formula & symmetry & theory & remark & energy of mixing from TiPdIn and TiPtIn in the P-62m structure [meV/atom] \\
\hline
Ti$_3$Pd$_2$PtIn$_3$ & P$\bar{6}$2m & DFT (r2SCAN) & doubtful: the cell and its end members may not have kept one structure & 12.23 \\
Ti$_3$PdPt$_2$In$_3$ & P$\bar{6}$ & MACE-MPA-0 (machine-learned potential) & doubtful: the cell and its end members may not have kept one structure & 15.01 \\